Computed values

LaNi$_3$Ge$_3$ (space group No. 129)
functional: r2SCAN
formation energy per atom: -0.52 eV per atom